With PBEsol, we obtain for HfTaW2Si4 (Pmmm) a formation energy from the elements of -0.14 eV per atom.